Computed values

WC gives the (110) surface plane of CrMn₂Si (space group P4/mmm) (5.9 Å slab) (remark: doubtful) a work function of 4.71 eV.
r2SCAN+rVV10 predicts that a neutral F interstitial in Cs2CdNiF6 (space group Fm-3m) (30-atom cell, from the pure elements) (remark: not the ground state) has a formation enthalpy of 0.90 eV.
HSE06 predicts that MnC₆N₆H₈O₂ (space group C2/m) has a computed largest spacing between adjacent energy levels near the Fermi level of 4.946 eV, a computed HOMO-LUMO energy gap ΔE_HL of 4.946 eV and a maximum spin magnetic moment on a single atom of 4.429 μB.
rev-vdW-DF2 gives a two-dimensional (2D) nanosheet of PbSnTe₂ (space group Amm2) (1L) a computed direct gap E_g,dir of 0.917 eV.
HSE06 predicts that Au₅Zn₂Ga₂ (space group C2/m) has a computed band gap E_g of 0.00 eV.
r2SCAN gives a Te dopant on a Br site (TeBr) (site 1 of 2) in KSr₂InBr₆ (space group R3) (sublattice concentration 1/18) a net spin magnetization integrated over the cell of 1 μB and a maximum spin magnetic moment on a single atom of 0.292 μB.
LDA predicts that Ga substituting for Ir (site 1 of 2) in NbIr (space group Pmma) (1 in 12) (remark: doubtful: the average over energy may be far from the value at the Fermi level itself, and can even change the other way) has a density of states N(E) averaged over approximately E_F ± 0.4 eV of 0.813 states/eV per atom.
PBEsol predicts that a P dopant on a Sb site (PSb) (site 1 of 3) in Ca₂TiPd₃Sb₄ (space group C222) (sublattice concentration 1/12) has a density of states N(E) averaged over approximately E_F ± 0.4 eV of 0.492 states/eV per atom and a spin polarization ratio near the Fermi energy of 1.65 %.
r2SCAN+SOC gives the (11-20) surface plane of rubidium hexafluorobismuthate (space group R-3) (15.7 Å slab) a computed band gap E_g of 3.87 eV.
HSE06 gives the (11-20) surface plane of potassium bismuth disulfide (space group P-3m1) (8.1 Å slab) a mean nearest-neighbour (NN) spacing of 2.712 Å, a film thickness (nucleus to nucleus) of 6.566 Å and a closest atom–atom distance of 2.540 Å.
LDA gives a Sn dopant on a Ti site (SnTi) in TiAu₂ (space group I4/mmm) (20% Sn doping) a density of states N(E) averaged over approximately E_F ± 0.4 eV of 0.769 states/eV per atom, a net spin magnetization integrated over the cell of 0.000 μB and a maximum spin magnetic moment on a single atom of 0.000 μB.
HSEsol predicts that a neutral Zr vacancy (Vac_{Zr}) in HfZrV₄ (space group F-43m) (supercell size: 24 atoms) has a density of states N(E) averaged over approximately E_F ± 0.4 eV of 0.993 states/eV per atom.
HSE06 gives a (001) film of SrNi2In2 (about 10 Å thick (on the ordered crystal's own axes)) a computed band gap E_g of 0.00 eV.
MACE-MPA-0 (machine-learned potential) predicts that Heusler CeCu₂In has a ΔH_f of -0.25 eV atom⁻¹.
r2SCAN+D3(BJ)-ATM+SOC gives a neutral native Sr interstitial (Srᵢ) in Sr₂Ga₂Ge (space group C2/m) (supercell size: 30 atoms) a density of states N(E) averaged over approximately E_F ± 0.4 eV of 0.330 states/eV per atom.
r2SCAN predicts that Ti₄TaAl₅ (space group P2/m) has a density of states N(E) averaged over approximately E_F ± 0.2 eV of 0.711 states/eV per atom.
HSE06+D3(BJ) gives a neutral Se-on-Te antisite defect (SeTe) (site 2 of 2) in Pt₅S₅Se₃Te₂ (space group P3m1) (supercell size: 45 atoms) a density of states N(E) averaged over approximately E_F ± 0.4 eV of 0.174 states/eV per atom.
PBEsol gives In₄NP₃ (space group Amm2) a computed HOMO-LUMO energy gap ΔE_HL of 0.000 eV.
GAM gives a Ni dopant on a Pd site (NiPd) in HfPdCu (space group P4/nmm) (sublattice concentration 1/8) a substitution energy E_sub of 0.48 eV.
r2SCAN+rVV10 predicts that osmium disilicide (space group Cmce) has an average volume per atom of 14.0 A^3/atom.
PBEsol predicts that Sr₃MgPd₃ (space group Cmcm) has a bulk modulus B_0 of 48 GPa.
PBEsol predicts that the (100) surface plane of BaLaNiRuO₆ (space group I-4) (5.5 Å slab) has a work function of 4.19 eV.
HSE06 gives the (110) surface plane of Cu₂SiO₃ (space group Cmc2₁) (14.0 Å slab) an ionization potential of 6.87 eV.
HSE06 predicts that V substituting for Rh in L12 TaRh3 (space group Pm-3m) (1 in 24) (remark: doubtful: it includes the strain energy of another functional's geometry) has a substitution energy E_sub of 0.41 eV.
r2SCAN+D3(BJ) gives a Cu dopant on a Pd site (Cu_{Pd}) (site 1 of 5) in MgVPd₁₄ (space group P4/mmm) (sublattice concentration 1/28) (remark: doubtful) a net spin magnetization integrated over the cell of 2.157 μB.
r2SCAN gives Pb3Sn3TeSe5 (space group Cm) (remark: doubtful: it includes the strain energy of another functional's geometry) a ΔH_f of -0.51 eV atom⁻¹.
BEEF-vdW gives Nb₆WCN₆ (space group Cm) a density of states N(E) averaged over approximately E_F ± 0.4 eV of 0.164 states/eV per atom.
LDA predicts that a Ge dopant on a Sb site (GeSb) (site 1 of 4) in Al₇P₂AsSb₄ (space group R3m) (sublattice concentration 1/16) (remark: doubtful: it includes the strain energy of another functional's geometry) has a substitution energy E_sub of 0.63 eV.
PBEsol predicts that the (11-20) surface plane of MgHgZn₂S₄ (space group R3m) (7.8 Å slab) has a surface energy γ of 0.39 J m⁻².
optB88-vdW predicts that a neutral Ru-on-Sc antisite defect (RuSc) in ScTaRuIr (space group F-43m) (pure-element reservoirs, 32-atom supercell) (remark: doubtful: it includes the strain energy of another functional's geometry) has a formation enthalpy of 1.51 eV.
MS1 predicts that a Cr dopant on a Re site (CrRe) (next to 3 Re, 1 S, 3 Se and 2 Te) in Re₂SSe₂Te (space group P-1) (sublattice concentration 1/12) has a net spin magnetization integrated over the cell of 1 μB and a maximum spin magnetic moment on a single atom of 1.848 μB.
r2SCAN predicts that a neutral Cu vacancy (VCu) in NiCu (space group P6₃/mmc) (supercell size: 36 atoms) has an average outward relaxation of the first-neighbor shell around the defect of -0.029 Å and a maximum host-atom displacement of 0.038 Å.